Computed values

compound	space group	system	theory	remark	substitution energy E_sub [eV]
In₅Ga₂Sb₇	I-4m2, No. 119	silicon substitutional on antimony (Si_Sb) (site 3 of 4), site fraction 1/14	DFT-HSE06	doubtful: the k-mesh, or the interpolation on it, may be too coarse	1.42
V₉Te₈	P1, No. 1	bismuth substitutional on vanadium (Bi_V) (site 1 of 9), site fraction 1/18	r2SCAN+D3(BJ)-ATM	doubtful: it includes the strain energy of another functional's geometry	-1.25
SrScPt₂In	I-4m2, No. 119	mercury substitutional on indium (Hg_In), site fraction 1/5	DFT-r2SCAN	-	0.65
LiCu2SbSe4	I-42m	Mg substituting for Sb, 1 in 4	DFT-r2SCAN	-	-0.98
Cd₈S₄SeTe₃	Pm, No. 6	arsenic substitutional on sulfur (As_S) (site 2 of 4), site fraction 1/8	DFT-PBEsol	-	1.77
MgCd₅Se₄Te₂	P3m1, No. 156	bismuth substitutional on selenium (Bi_Se) (site 3 of 4), site fraction 1/12	PET-OMat-S (machine-learned potential)	-	2.15
SrYF₅	C2/c, No. 15	hydrogen substitutional on fluorine (H_F) (2-fold site), site fraction 1/20	SevenNet-l3i5 (machine-learned potential)	-	5.31
Pb₅Cd₂Se₂Te₅	Cm, No. 8	antimony substitutional on tellurium (Sb_Te) (site 2 of 5), site fraction 1/15	WC	doubtful: it includes the strain energy of another functional's geometry	1.19
Ni₂AgCuIn₈	P422, No. 89	gold substitutional on nickel (Au_Ni) (site 2 of 2), site fraction 1/4	OFR2	doubtful: it includes the strain energy of another functional's geometry	-0.08
CdSnGeO₄	Pmc2₁, No. 26	bismuth substitutional on germanium (Bi_Ge), site fraction 1/4	PET-OMAD-S (machine-learned potential)	-	0.20
CoAu2In2	P3m1	Li substituting for Au (11-fold site), 1 in 12	DFT-r2SCAN	doubtful: the cells may be in different spin or electronic states, so their differences needn't come from the stated change	-0.70
Na₃B₂₀	P2/m, No. 10	carbon substitutional on boron (C_B) (site 2 of 6), site fraction 1/40	DFT-PBEsol	-	-0.75
Sn₅O₆	P2₁/c, No. 14	nitrogen substitutional on oxygen (N_O) (site 2 of 3), site fraction 1/24	DFT (LDA)	doubtful: it includes the strain energy of another functional's geometry	4.01
Ge3SiC	Cm	P substituting for C (next to 3 Ge and 1 Si), 1 in 6	PET-OMat-S (machine-learned potential)	-	-1.46
cubic TiS2	Fd-3m	Rh substituting for Ti, 1 in 16	DFT-r2SCAN	doubtful	3.42
Ti₆MoCo₅	Immm, No. 71	hafnium substitutional on titanium (Hf_Ti) (8-fold site), site fraction 1/12	DFT-r2SCAN	doubtful: it includes the strain energy of another functional's geometry	0.16
BeTe (beryllium telluride)	P4₂/mnm, No. 136	iodine substitutional on tellurium (I_Te), site fraction 1/16	DFT-HSE06	-	2.38
YSc₃Cu₄	P4/mmm, No. 123	hafnium substitutional on scandium (Hf_Sc) (site 1 of 3), site fraction 1/12	r2SCAN+SOC	doubtful: it includes the strain energy of another functional's geometry	0.36
stannite copper cadmium tin sulfide	-	arsenic substitutional on tin (As_Sn), site fraction 1/4	rev-vdW-DF2	doubtful: it includes the strain energy of another functional's geometry	1.47
hexagonal Ge₂Bi₂Te₅	-	phosphorus substitutional on tellurium (P_Te) (next to 3 Bi and 3 Ge), site fraction 1/20	r2SCAN+rVV10	doubtful	0.96
AlNbO₄ (aluminum niobate)	I4₁md, No. 109	mercury substitutional on aluminum (Hg_Al), site fraction 1/6	PET-OMat-S (machine-learned potential)	-	8.56
Cu₃SbSe₄	I-42m, No. 121	hafnium substitutional on antimony (Hf_Sb), site fraction 1/4	DFT-r2SCAN	-	-3.01
C15 TaV₂	-	indium substitutional on tantalum (In_Ta), site fraction 1/8	DFT (LDA)	-	0.81
α-TeO2	P41212	Pd substituting for Te, 1 in 8	DFT-HSE06	-	3.79